DFT results

r2SCAN-D4//ωB97X-D3(BJ) run on gaseous Co(CH3NC(CH2)NCH3)(Me-amd), Me-amd: N,N'-dimethylacetamidinate (remark: a ground state's spin is unsure) finished: energy of the triplet relative to the quintet = -70.4 kJ/mol